With CCSD(T)//ωB97X-D3(BJ), we obtain for the gas-phase dissociative ionization e⁻ + BMe2(SiMe3) → BMe(SiMe3) + CH3⁺ + 2 e⁻ (remark: not checked against measurements) a thermodynamic threshold energy at 0 K of 14.02 eV.
With PBE0-D3(BJ)//ωB97X-D3(BJ), we obtain for the gas-phase ion-pair formation e⁻ + NbPhF4 → NbF4⁻ + Ph⁺ + e⁻ (remark: not checked against measurements) a thermodynamic threshold energy at 0 K of 9.63 eV.
With PBE0-D3(BJ)//ωB97X-D3(BJ), we obtain for the gas-phase dissociative ionization e⁻ + BMe2(NC4H8) → BMe2⁺ + NC4H8 + 2 e⁻ (ligand: pyrrolidino) (remark: not checked against measurements) a thermodynamic threshold energy at 0 K of 11.19 eV.
Calculations on the gas-phase ion-pair formation e⁻ + MgCp(tBu) → MgCp⁻ + tBu⁺ + e⁻ with r²SCAN-D4//ωB97X-D3(BJ) (remark: not checked against measurements) yield a thermodynamic threshold energy at 0 K of 7.79 eV.
Calculations on the gas-phase dissociative electron attachment e⁻ + AsMe2(NHtBu) → AsMe(NHtBu) + CH3⁻ with CCSD(T)//ωB97X-D3(BJ) (remark: not checked against measurements) yield a thermodynamic threshold energy at 0 K of 2.56 eV.
With B2GP-PLYP-D3(BJ)//ωB97X-D3(BJ), we obtain for the gas-phase ion-pair formation e⁻ + Fe(chd)(CO)3 → Fe(chd)(CO)2⁻ + CO⁺ + e⁻ (chd: 1,3-cyclohexadiene) (remark: not checked against measurements; the double hybrid and the other functionals disagree; spin-contaminated) a thermodynamic threshold energy at 0 K of 15.84 eV.
Calculations on the gas-phase dissociative ionization e⁻ + SnH2(NMe2)2 → SnH2(NMe2) + NMe2⁺ (rearranged) + 2 e⁻ with CCSD(T)//ωB97X-D3(BJ) (remark: not checked against measurements) yield a thermodynamic threshold energy at 0 K of 8.32 eV.
Calculations on the gas-phase dissociative electron attachment e⁻ + CoCp(CO)(CNMe) → CoCp(CO) + CNMe⁻ (as loosely held pieces) (CNMe: methyl isocyanide) with ωB97M-V//ωB97X-D3(BJ) (remark: not checked against measurements; the double hybrid and the other functionals disagree) yield a thermodynamic threshold energy at 0 K of 1.38 eV.
Calculations on the gas-phase dissociative ionization e⁻ + GeCl3(hfac) → GeCl2(hfac) + Cl⁺ + 2 e⁻ (hfac: hexafluoroacetylacetonato) with B2GP-PLYP-D3(BJ)//ωB97X-D3(BJ) (remark: not checked against measurements) yield a thermodynamic threshold energy at 0 K of 15.84 eV.
Calculations on the gas-phase dissociative electron attachment e⁻ + WCl5(NMe3) → WCl4(NMe3)⁻ + Cl with r²SCAN-D4//ωB97X-D3(BJ) (remark: not checked against measurements) yield a thermodynamic threshold energy at 0 K of 0.99 eV.
With r²SCAN-D4//ωB97X-D3(BJ), we obtain for the gas-phase dissociative electron attachment e⁻ + Pt(CO)3(py) → Pt(CO)2(py)⁻ (as loosely held pieces) + CO (py: pyridine) (remark: not checked against measurements) a thermodynamic threshold energy at 0 K of 0.08 eV.
Calculations on the gas-phase dissociative ionization e⁻ + MnCp(CO)(PF3) → MnCp(PF3) + CO⁺ + 2 e⁻ with PBE0-D3(BJ)//ωB97X-D3(BJ) (remark: not checked against measurements; a ground state's spin is unsure) yield a thermodynamic threshold energy at 0 K of 15.20 eV.
With PBE0-D3(BJ)//ωB97X-D3(BJ), we obtain for the gas-phase dissociative ionization e⁻ + TeH(NiPr2) → Te(NiPr2)⁺ + H + 2 e⁻ (remark: not checked against measurements; a ground state's spin is unsure) a thermodynamic threshold energy at 0 K of 9.46 eV.
With B2GP-PLYP-D3(BJ)//ωB97X-D3(BJ), we obtain for the gas-phase ion-pair formation e⁻ + Ge(hmds)(OH) → Ge(OH)⁺ + hmds⁻ + e⁻ (hmds: bis(trimethylsilyl)amido) (remark: not checked against measurements) a thermodynamic threshold energy at 0 K of 8.27 eV.
Calculations on the NiPr2⁻ + AlH2 fragmentation channel in DEA to gaseous AlH2(NiPr2) with CCSD(T)//ωB97X-D3(BJ) (remark: not checked against measurements) yield a thermodynamic threshold energy at 0 K of 3.22 eV.
With B2GP-PLYP-D3(BJ)//ωB97X-D3(BJ), we obtain for the gas-phase dissociative ionization e⁻ + ScH(OiPr)2 → Sc(OiPr)2⁺ + H + 2 e⁻ (remark: not checked against measurements) a thermodynamic threshold energy at 0 K of 8.52 eV.
Calculations on the gas-phase dissociative ionization e⁻ + Ti(OMe)4(NHMe2) → Ti(OMe)3(NHMe2) + OCH3⁺ (rearranged) + 2 e⁻ with ωB97M-V//ωB97X-D3(BJ) (remark: not checked against measurements) yield a thermodynamic threshold energy at 0 K of 10.87 eV.
With ωB97M-V//ωB97X-D3(BJ), we obtain for the gas-phase dissociative ionization e⁻ + MnCp(CO)2(PH3) → Mn(CO)2(PH3) + Cp⁺ + 2 e⁻ (remark: not checked against measurements; the double hybrid and the other functionals disagree) a thermodynamic threshold energy at 0 K of 12.76 eV.
With ωB97M-V//ωB97X-D3(BJ), we obtain for the gas-phase ion-pair formation e⁻ + GaH2(hmds) → GaH(hmds)⁺ + H⁻ + e⁻ (hmds: bis(trimethylsilyl)amido) (remark: not checked against measurements) a thermodynamic threshold energy at 0 K of 8.45 eV.
With r²SCAN-D4//ωB97X-D3(BJ), we obtain for the gas-phase dissociative ionization e⁻ + As(NEt2)2(OH) → As(NEt2)(OH) + NEt2⁺ (rearranged) + 2 e⁻ (remark: not checked against measurements) a thermodynamic threshold energy at 0 K of 7.49 eV.
Calculations on the gas-phase dissociative electron attachment e⁻ + NbCl5(SMe2) → NbCl5⁻ + Me2S with B2GP-PLYP-D3(BJ)//ωB97X-D3(BJ) (remark: not checked against measurements) yield a thermodynamic threshold energy at 0 K of -2.08 eV.
Calculations on the gas-phase dissociative ionization e⁻ + PhNMe2 → C8H10N⁺ (SMILES [CH2]N(C)c1ccccc1) + H + 2 e⁻ (parent molecule: N,N-dimethylaniline) with CCSD(T)//ωB97X-D3(BJ) yield a thermodynamic threshold energy at 0 K of 9.37 eV.
Calculations on the F-loss channel forming WF3(NH2)⁻ in DEA to gaseous WF4(NH2) with CCSD(T)//ωB97X-D3(BJ) (remark: not checked against measurements) yield a thermodynamic threshold energy at 0 K of 3.77 eV.
With CCSD(T)//ωB97X-D3(BJ), we obtain for the F-loss channel forming HfF3(CO)⁻ in DEA to gaseous HfF4(CO) (remark: not checked against measurements) a thermodynamic threshold energy at 0 K of 5.28 eV.